DFT results

DFT-PBEsol gives polar orthorhombic (Pca21) ZrO2 with Y on 12.5% of the cation sites and compensating vacancies on 3.12% of the O sites (clamped to the polar phase's (001) plane at -2% biaxial strain, in its own lowest orientation, one quasi-random Zr28Y4O62 cell) (remark: not checked against measurements) a shortest lattice parameter of the pseudocubic cell of 4.988 Å, an intermediate pseudocubic lattice parameter of 5.163 Å and a length of the longest pseudocubic cell edge of 5.307 Å.
B2GP-PLYP-D3(BJ)//ωB97X-D3(BJ) predicts that the gas-phase dissociation SiCl3(iPr-amd) → SiCl3 + iPr-amd (iPr-amd: N,N'-diisopropylacetamidinato) (remark: not checked against measurements) has a bond cleavage energy at 0 K of 4.39 eV.
PBEsol ΔSCF on r2SCAN+rVV10 geometries predicts that a C atom (in CH3; bonded to 3 H, and to Si of the surface) of reacted GaMe3 (split into C2H6ClGa (with Cl from the slab, with no bond to the surface) and CH3 (on Si)) on low-cristobalite SiO<sub>2</sub>(101) with surface chlorine at an areal density of 4.9 nm⁻² (surface coverage 0.61 nm⁻²) (remark: its lab check passed, but had no case like this; other products may be lower) has a binding energy E<sub>b</sub> of the carbon 1s level with respect to the vacuum level of the surface without adsorbates (calibrated to one measured line) of 289.63 eV.
r2SCAN + Landauer transport predicts that Zn at the Σ5 (310)[001] symmetric tilt grain boundary in fcc Al (substituting for Al, 3.96 solute atoms per nm²) (remark: this method missed its lab check on pure metals' clean boundaries; may not be converged) has an excess specific resistance relative to the clean boundary of 0.033 fΩ m², a RA of 0.379 fΩ m², an average reflection probability R of 35.3 % and a G/A (Landauer) of 0.9313 ×10¹⁵ S/m².
DFT (r2SCAN) predicts that Y on Hf's site next to interstitial Cu in monoclinic HfO2 (space group P21/c) (in its lowest form at each charge) (remark: not checked against measurements) has a defect relaxation volume for q = 0 of 10.6 Å3, a biaxial strain coefficient of the formation energy, (001) plane, tensile strain positive, charge state q = 0 of -267 meV/% and a formation energy change per unit tensile strain under [100] uniaxial stress, defect charge 0 of -72 meV/%.
DFT (r2SCAN) gives Zn migration by the interstitial mechanism in rhombohedral LaAlO3 (space group R-3c) (path: the lowest for long-range travel, charge +2) (remark: rough, as the host's stress is far from linear; not checked against measurements) a minimum eigenvalue of ΔP<sub>ij</sub> = P<sub>ij</sub>(saddle) − ⟨P<sub>ij</sub>(ground state)⟩, averaged over orientations, P being the elastic dipole tensor (positive for expansion) of -9.1 eV, a middle principal value of the elastic dipole difference between the transition state and the orientational average of the ground state, positive for expansion of -5.7 eV and a maximum eigenvalue of the elastic dipole difference P<sub>saddle</sub> − ⟨P<sub>gs</sub>⟩, with ⟨ ⟩ the average over orientations (positive = expansive) of 28.1 eV.
harmonic transition-state theory on r2SCAN+rVV10//rev-vdW-DF2 gives the reaction Ir(EtCp)(cod)* → Ir(cod)* + (EtCp)* on Ir(211) precovered with 7.7 CO per nm² (1.82 nm² cell, cod: 1,5-cyclooctadiene) (remark: the same calculation in rev-vdW-DF2 missed its lab check on clean surfaces' barriers; DFT didn't follow the whole path; may be too fast, as any rise to the separated fragments isn't counted) a log10 of the forward rate coefficient in s⁻¹ at 200 °C of 3.7, a log10 of the forward rate coefficient in s⁻¹ at 300 °C of 5.3 and a log10 of the forward rate coefficient in s⁻¹ at 400 °C of 6.5.
r2SCAN on HSE06 geometries gives the complex formed by Sc incorporated on the Si sublattice and O incorporated on the C sublattice in 4H-silicon carbide (4H polytype, charge 0, spin 1/2, on the hexagonal site of C and the quasi-cubic site of Si, about C1 symmetry, nucleus: O with 2 Si at 1.73 Å and 1 Sc at 2.05 Å, part of the defect, 2.54 Å from the atom with the most spin) a C<sub>Q</sub>(¹⁷O) of -5.30 MHz and an integrated spin magnetization in the atom's Voronoi volume of 0.103 electrons.
r2SCAN+rVV10//rev-vdW-DF2 gives CHOH on the (110) surface of molybdenum precovered with 7.1 CO species per nm² (slab area 1.12 × 10⁻¹⁴ cm² per cell) (remark: the same calculation in rev-vdW-DF2 missed its lab check on clean surfaces) a ΔE<sub>form</sub> with CH<sub>4</sub>, H<sub>2</sub>O and H<sub>2</sub> gases as the energy reference of 1.12 eV.
DFT (r2SCAN) predicts that an interstitial carbon atom paired with a substitutional phosphorus atom on the ruthenium site in hexagonal ruthenium (space group P6<sub>3</sub>/mmc, No. 194) (supercell with 96 lattice sites) (remark: not checked against measurements; the interaction reaches far, so further shells and periodic images may matter) has an E<sub>bind</sub> for the most energetically favourable geometry found (positive if bound) of 0.390 eV.
r2SCAN+rVV10 predicts that the reaction Ca-O + H2 → Ca-H + H-O of one molecule with one Ca-O bond in CaMgSi<sub>2</sub>O<sub>6</sub> in the amorphous state (at one 2.33 Å bond picked as typical, with the attacked Ca bonded to 8 O, and the leaving O to 1 Si, 1 Mg and 2 Ca at angles of 84°, 91° and 140° to the bond, with the molecule beside it, before it reacts) (remark: a learned potential made the glass) has a net Bader charge of the calcium atom under attack of 1.64 e, a q<sub>Bader</sub>(leaving O) of -1.60 e, a QTAIM charge of the molecule's attacking H atom of 0.09 e and a Bader charge on the transferred H atom of -0.13 e.
PBE0-D3(BJ)/SMD//B3LYP-D4 predicts that the aqueous cleavage of the Si-O bond of Si(OH)3-OH by water (helped by F⁻) (3 added explicit waters, c(etchant) = 1 mol/L, along the associative path) (remark: this method missed its lab check) has a Gibbs free energy of activation ΔG‡ at 25 °C for the greatest climb from the reactants or any previously reached minimum of 79.1 kJ mol⁻¹ and a log10 of the Eyring rate constant per bond (s⁻¹) at 25 °C and 1 M etchant of -1.1.
ωB97M-V/SMD//B3LYP-D4 predicts that the aqueous cleavage of the Si-F bond of Si(OH)3-F by OH⁻ (6 further explicit waters, etchant at 1 mol/L, associative path) (remark: this method missed its lab check) has a complexation free energy at 25 °C (reactant complex minus separated reactants) of -32.2 kJ mol⁻¹, a ΔG‡(TS1) vs. separated reactants (Si–O formation + H transfer, 25 °C) of 26.5 kJ mol⁻¹, a ΔG(INT) vs. separated reactants (adduct, 25 °C) of -25.5 kJ mol⁻¹, a ΔG<sub>TS2</sub> relative to the free reactants (Si-F breaking, T = 25 °C) of -4.8 kJ mol⁻¹ and a G<sub>rel</sub> of the product complex (25 °C, reference: infinitely separated reactants) of -42.9 kJ mol⁻¹.
DFT (r2SCAN) gives the recoil ejection of O from the surface of rearranged form of fluorinated β-Ga2O3(010), with terminal F and bridging F (1.37 nm² slab at 0 K, O launched along the outward normal from 1.75 Å below the top atom, 3 bonds to substrate Ga) (remark: on a coarse k-mesh that may miss the band edges) a computed pre-recoil slab bandgap of 3.38 eV.
rev-vdW-DF2//r2SCAN+rVV10 gives the reaction Sn* + 4 F* + 3 CH3SH(g) → Sn vacancy + SnF(SCH3)3(g) + 3 HF(g) at a top Sn atom (originally bonded to 5 O and 1 F) on surface-fluorinated rutile-type SnO<sub>2</sub>(110) with an areal F density of 9.3 nm⁻² (periodic surface cell, 1.29 nm² in area) (remark: r2SCAN+rVV10 missed its lab check on which materials etch; sensitive to the slab's thickness) an energy change of the overall reaction per etched atom of 3.99 eV.
RPBE + harmonic transition-state theory on rescaled rev-vdW-DF2 geometries and vibrations gives outward diffusion of O at the Ni-terminated δ-Ni<sub>2</sub>Si(100) surface (axis convention b < a < c, θ(O) = 1.9 nm⁻², hop from the preferred site 0–2.15 Å deep to the preferred adsorption site) (remark: not checked against measurements; a whole plane shifted sideways, so it may depend on the slab's size) a log₁₀(k/s⁻¹) at 200 °C of 10.7, a log₁₀(k/s⁻¹) at 300 °C of 11.1 and a log₁₀(k/s⁻¹) at 400 °C of 11.4.
r2SCAN+rVV10 gives one He atom in In<sub>2</sub>O<sub>3</sub> in the amorphous state (static geometry at the minimum-energy site of one simulation cell, centre 2.16 Å from the closest atom of the guest-free glass, closest contact He···O = 2.27 Å) (remark: a learned potential made the glass) a maximum guest harmonic frequency in the frozen-host approximation of 490 cm⁻¹, a 2nd highest harmonic vibrational wavenumber of the guest in the rigid glass of 300 cm⁻¹ and a harmonic vibrational frequency of the guest's 3rd highest mode with the glass atoms frozen of 240 cm⁻¹.
PBEsol ΔSCF on r2SCAN+rVV10 geometries gives a surface O atom (bonded to Ga, and to Al of the adsorbate; accepting an H bond from O; 1.2 Å below the adsorbate-free surface's top heavy atom) beside the adsorbed product of the step O-H* + O-AlEt2* → (O)2AlEt* + C2H6 (earlier: AlEt3 monomer binds at O-H and loses Et as C2H6) on amorphous InGaZnO4 with 6.9 OH per nm² (coverage 0.86 per nm²) (remark: its lab check passed, but had no case like this; one small patch, and a learned potential made the glass; the surface is metastable, as it has a lower form; the product may have lower forms) a binding energy E<sub>b</sub> of the oxygen 1s level with respect to the vacuum level of the surface without adsorbates (calibrated to one measured line) of 534.51 eV and a ΔE<sub>B</sub>(O 1s) relative to the substrate line of -0.14 eV.
HSE06-D3(BJ)//r2SCAN+rVV10 with a ωB97M-V cluster correction gives the etch step (*Ge)(*GeH)2GeH + I(g) → (*Ge)(*GeH)2Ge• + HI(g) (I• taking H) on H-covered Ge(110) with one adatom bound to each topmost Ge (simulation box with 1.36 nm² in-plane area) (remark: r2SCAN+rVV10 missed its lab check on barriers; a barrierless path may exist; a lower path may exist; no saddle was found; semilocal DFT tends to lower or remove radicals' barriers) an E<sub>act</sub> (adsorbed reactants → TS) of 0.30 eV.
hybrid DFT (HSE06) gives Ta incorporated on the Cd sublattice in sphalerite-type cadmium telluride (total magnetic moment 1 μB for q = +2 and 2 μB for q = +1) (remark: such energies were too low in their lab check) a vertical emission energy for radiative capture of an electron by the defect in charge state +2 of 0.77 eV, a vertical electron photoionization energy of the defect in charge state +1 of 1.27 eV, a vertical PL energy, valence band hole captured by the defect at q = +1 of 0.24 eV and a vertical excitation energy from the VBM to the defect level, initial charge state +2 of 0.74 eV.
DFT-PBEsol predicts that intergranular diffusion of Cl along the Σ5 (310)[001] symmetrical tilt boundary in fcc Rh (remark: the same calculation in r2SCAN missed its lab check; may depend on the cell's width) has an activation energy Q for diffusion parallel to [001], incl. any defect formation of 1.48 eV, an activation energy difference relative to bulk diffusion, along the easiest direction of -1.81 eV and a minimum Q<sub>gb</sub> plus segregation energy, relative to lattice diffusion of -3.34 eV.
HISS + transition-state theory with a kT/h prefactor gives a Si dangling bond (backed by two Si and one O) near the interface of SiO2 on Si(001) (model 3) (0.7 Å into the Si from interface 2, total charge -1, reaction: Si-H + H in a bond of the channel → bare Si + H2) (remark: one path at one site in one model; the bonds that change differ from those named; more than one step, with one saddle converged; the same calculation in HSE06 missed its lab check) a decadic logarithm of the forward rate constant in 1/s, corrected for zero-point energy, at 125 °C of -0.8 and a decadic logarithm of the forward rate constant in 1/s, corrected for zero-point energy, at 400 °C of 5.1.
HSE06 on r2SCAN geometries gives a primary B recoil in boron nitride (h-BN structure, bonded to 3 N, 192-atom cell, 0 K, r2SCAN+rVV10 lattice parameters, PKA direction [0.82 0.18 -1 0.92] in four-index notation, 69° off-bond, 0.7 Å impact parameter on the B atom 4.3 Å ahead, individual trajectory, recoil energy 35.7 eV) (remark: not checked against measurements) a trajectory's peak potential energy above that of the defect-free crystal of 29.08 eV.
harmonic transition-state theory on r2SCAN+rVV10//rev-vdW-DF2 gives the reaction Ti(N(CH3)2)2Cl2* + SiH3* → Ti(N(CH3)2)2Cl* + SiH3Cl* on Si/Ti-terminated Ti5Si3(0001) (remark: the same calculation in rev-vdW-DF2 missed its lab check on barriers; run without spin, with rev-vdW-DF2's change with spin added; the program warned about an electronic state; the barrier may be too low, as DFT didn't follow the whole path; the barrier may be far too high, as the path may not begin at the reactant's lowest pose) a log10 of the forward reaction rate per site in s⁻¹ at unit coverages and 200 °C of 1.8, a log10 of the forward reaction rate per site in s⁻¹ at unit coverages and 300 °C of 3.8, a log10 of the forward reaction rate per site in s⁻¹ at unit coverages and 400 °C of 5.1 and a base-10 logarithm of the per-site reverse rate constant in s⁻¹ at 300 °C and unit coverages of 4.8.
r2SCAN+rVV10//rev-vdW-DF2 predicts that gaseous Ho2C30H54O12 in the saturated vapor over solid Ho(O2CtBu)3 (chain structure, space group P63/m, an ordered model of a disordered crystal) (remark: the same calculation in rev-vdW-DF2 missed its lab check on differences between like compounds; melting and decomposition are ignored; the volume may be wrong, to judge by measurements; a very soft mode may overstate the entropy and pressure) has a mole fraction in the saturated vapor at a total pressure of 1 Torr of 0.059.
ωB97M-V//r2SCAN+rVV10 predicts that O<sub>2</sub> adsorbate on chlorinated α-Al<sub>2</sub>O<sub>3</sub>(0001) with σ(terminal Cl) = 5.1 nm⁻² and σ(bridging OH) = 5.1 nm⁻² (molecularly adsorbed at 0.73 per nm²) (remark: not checked against measurements) has an E<sub>slab</sub>+ads − E<sub>slab</sub> − E<sub>ads</sub>,free of -0.08 eV.
DFT-PBEsol predicts that ZrO<sub>2</sub> (polar orthorhombic, No. 29) doped with Sc and Mo on 12.5% and 6.25% of the cation sites respectively (stress-free cell, one SQS of composition Zr<sub>26</sub>Sc<sub>4</sub>Mo<sub>2</sub>O<sub>64</sub>, uniform +P to -P reversal, polar ↔ spacer layers) (remark: not checked against measurements; another path to the same state is lower) has an energy barrier for polarization reversal of 68.3 meV per formula unit.
PBEsol on HSE06 geometries gives interstitial W in alpha-gallium nitride (charge +1, spin 1/2, about Cs symmetry, nucleus: Ga with 4 N at 1.93 to 1.96 Å, 4.01 Å from the atom with the most spin, mean of 2 alike) (remark: the isotropic part lacks core polarization) an isotropic hyperfine parameter a(⁶⁹Ga) of -7.91 MHz and an axial hyperfine coupling constant b of ⁶⁹Ga (with A∥ = a + 2b) of 1.01 MHz.
ωB97M-V//ωB97X-D3(BJ) predicts that the ligand redistribution SiH<sub>3</sub>N(CH<sub>3</sub>)<sub>2</sub>(g) + BBr<sub>3</sub>(g) → SiH<sub>2</sub>BrN(CH<sub>3</sub>)<sub>2</sub>(g) + BHBr<sub>2</sub>(g) (remark: not checked against measurements) has an enthalpy of reaction at 298 K of -48.9 kJ mol⁻¹, a Gibbs free energy of the products relative to the reactants at 100 °C and 1 bar of -49.9 kJ mol⁻¹, a Gibbs free energy of the products relative to the reactants at 200 °C and 1 bar of -49.7 kJ mol⁻¹, a Gibbs free energy of the products relative to the reactants at 300 °C and 1 bar of -49.4 kJ mol⁻¹ and a Gibbs free energy of the products relative to the reactants at 400 °C and 1 bar of -49.0 kJ mol⁻¹.
transition-state theory with Eckart tunneling on ωB97M-V//ωB97X-D3(BJ) gives the gas-phase addition CrO2Cl2 + SiH2Cl2 → CrO(SiH2ClO)Cl3 (remark: not checked against measurements; part of the path wasn't followed, so the barrier may be higher; may be far slower at low pressure) a log₁₀ of the rate coefficient in cm³ molecule⁻¹ s⁻¹ at 100 °C in the high-pressure limit of -33.2, a log₁₀ of the rate coefficient in cm³ molecule⁻¹ s⁻¹ at 200 °C in the high-pressure limit of -29.3, a log₁₀ of the rate coefficient in cm³ molecule⁻¹ s⁻¹ at 300 °C in the high-pressure limit of -26.8 and a log₁₀ of the rate coefficient in cm³ molecule⁻¹ s⁻¹ at 400 °C in the high-pressure limit of -25.0.
RPBE//rev-vdW-DF2 gives the reaction Al(CH3CH(CH2)CH3)Cl* → AlCl* + CH3CH(CH2)CH3* on Al/Cu-terminated η2-CuAl(001) (axes b < c < a) (remark: the saddle has no imaginary mode on a rigid slab) a forward activation barrier from the adsorbed reactant of 0.75 eV.
r2SCAN+rVV10 gives rock salt Al0.75Sc0.25N with Ca on 4.17% of the cation sites and Si on 4.17% of the cation sites (stress-free, one quasi-random Al32Sc12Si2Ca2N48 cell) (remark: this method missed its lab check) an energy relative to the wurtzite phase of 201.8 meV per formula unit.